First-principles data

Sn at the Σ9 (114)[1-10] symmetric tilt grain boundary in fcc Ir, substituting for Ir 0.6 Å from the boundary plane, one solute atom per 1.25 nm² / r2SCAN (remark: this method missed its lab check) / E_seg relative to a substitutional site in bulk Ir (negative if bound): -0.85 eV
aluminum at the coincidence-lattice interface of iridium (111) with the nitrogen-terminated (0001) face of WC-type TaN, substitutional at the most loosely packed Ir site, 1.02 nm² per solute, 16:13 supercell matching, rotation 13.9°, in-plane strain in TaN of 2.7% and 2.7% / r2SCAN (remark: not checked against measurements; an idealized interface, with no sites tried inside the TaN) / E_seg relative to a substitutional site in bulk Ir (negative if bound): -0.60 eV